DFT results

BEEF-vdW run on NbCo2B4 (niobium cobalt boride) (Immm) finished: D(E) averaged from about 0.2 eV below to about 0.2 eV above E_F = 0.308 states/eV per atom
r2SCAN run on intermetallic Rh5Cu (P4/mmm), under an applied pressure of 8 GPa finished: D(E) averaged from about 0.2 eV below to about 0.2 eV above E_F = 1.208 states/eV per atom
SCAN run on Ta3In (P4/mmm), +2.4% uniaxial strain along [001], other dimensions held finished: D(E) averaged from about 0.2 eV below to about 0.2 eV above E_F = 0.536 states/eV per atom, mean Fermi speed = 3.818 10⁵ m/s
r2SCAN run on intermetallic Hf2NbAl (P4/mmm), at the lattice parameters of Hf2ZrAl finished: D(E) averaged from about 0.2 eV below to about 0.2 eV above E_F = 0.830 states/eV per atom, mean Fermi speed = 3.491 10⁵ m/s, orientationally averaged unscreened plasma frequency = 3.943 eV, in-plane Drude plasma frequency = 3.684 eV, intraband plasma energy for polarisation parallel to the c axis = 4.415 eV, directionally averaged resistivity–mean free path product = 13.08 10⁻¹⁶ Ω m²
WC run on V7Rh (Im-3m) finished: D(E) averaged from about 0.2 eV below to about 0.2 eV above E_F = 1.239 states/eV per atom
TM run on intermetallic Ir3In2Al (P4/mmm), +1.2% equibiaxial strain in (001) finished: D(E) averaged from about 0.2 eV below to about 0.2 eV above E_F = 0.321 states/eV per atom, total energy per atom referenced to zero strain = 3.448 meV atom⁻¹, average in-plane normal stress (+ tensile, − compressive) = 3.107 GPa
r2SCAN run on VMoN (vanadium molybdenum nitride) (P4/nmm), at the lattice parameters of NbMoN finished: D(E) averaged from about 0.2 eV below to about 0.2 eV above E_F = 0.630 states/eV per atom
rVV10+SOC run on L12 MnNi3 (Pm-3m), +1% uniaxial strain along [110] finished: D(E) averaged from about 0.2 eV below to about 0.2 eV above E_F = 1.057 states/eV per atom, maximum spin magnetic moment on a single atom = 3.125 μB, maximum absolute local orbital moment = 0.027 μB [experiment: unstrained MnNi3 (Pm-3m): ordered moment 3.2 μB (for Mn, ordered alloy)]
optB88-vdW run on Ti3Se4Te2 (P3m1), at the lattice parameters of Hf3Se4Te2 (remark: doubtful: the average over energy may be far from the value at the Fermi level itself, and can even change the other way) finished: D(E) averaged from about 0.2 eV below to about 0.2 eV above E_F = 0.457 states/eV per atom
MS0 run on Ga7Al (P-6m2) finished: D(E) averaged from about 0.2 eV below to about 0.2 eV above E_F = 0.373 states/eV per atom
mBEEF run on Cr2AlB (chromium aluminum boride) (P6_3/mmc) finished: D(E) averaged from about 0.2 eV below to about 0.2 eV above E_F = 0.696 states/eV per atom
HSE06+D3(BJ) run on SnVS4 (tin vanadium sulfide) (R3m) finished: D(E) averaged from about 0.2 eV below to about 0.2 eV above E_F = 0.134 states/eV per atom, spin polarization near E_F = 44.30 %, maximum spin magnetic moment on a single atom = 1.247 μB
HSE06 run on intermetallic TaNb2Au6 (R-3m) finished: D(E) averaged from about 0.2 eV below to about 0.2 eV above E_F = 0.215 states/eV per atom
rSCAN run on Ti3ZnC (titanium zinc carbide) (Pm-3m) finished: D(E) averaged from about 0.2 eV below to about 0.2 eV above E_F = 0.594 states/eV per atom
PBEsol run on intermetallic Y3PdAg2 (P4/mmm), under an applied pressure of 1.5 GPa finished: D(E) averaged from about 0.2 eV below to about 0.2 eV above E_F = 0.718 states/eV per atom
GAM run on TiTaGaC (P-3m1), -3% biaxial strain in the (0001) plane finished: D(E) averaged from about 0.2 eV below to about 0.2 eV above E_F = 0.283 states/eV per atom, total energy per atom referenced to zero strain = 32.27 meV atom⁻¹, average in-plane normal stress (+ tensile, − compressive) = -13.08 GPa
r²SCAN+SOC run on WZr3C4 (Amm2) finished: D(E) averaged from about 0.2 eV below to about 0.2 eV above E_F = 0.429 states/eV per atom
HSE06 run on CrW2Si2C5 (P3m1) finished: D(E) averaged from about 0.2 eV below to about 0.2 eV above E_F = 0.267 states/eV per atom, spin polarization near E_F = -17.75 %, maximum spin magnetic moment on a single atom = 2.185 μB
HSE06 run on Mg6AlSn (P4/mmm) finished: D(E) averaged from about 0.2 eV below to about 0.2 eV above E_F = 0.348 states/eV per atom
r2SCAN run on Ti4NiPd (Cmmm), on the lattice of Ti4PdAu finished: D(E) averaged from about 0.2 eV below to about 0.2 eV above E_F = 0.856 states/eV per atom
r2SCAN run on intermetallic ZrRhCo4 (F-43m) finished: D(E) averaged from about 0.2 eV below to about 0.2 eV above E_F = 0.828 states/eV per atom, spin polarization near E_F = -53.24 %, maximum spin magnetic moment on a single atom = 1.859 μB
HSE06 run on ZrTe (P-6m2) finished: D(E) averaged from about 0.2 eV below to about 0.2 eV above E_F = 0.097 states/eV per atom
r2SCAN run on HfTiVSi6 (Cm) finished: D(E) averaged from about 0.2 eV below to about 0.2 eV above E_F = 0.439 states/eV per atom
r²SCAN+SOC run on intermetallic MgAuSn (F-43m), at the lattice parameters of MgCuSn finished: D(E) averaged from about 0.2 eV below to about 0.2 eV above E_F = 0.297 states/eV per atom, mean Fermi speed = 10.44 10⁵ m/s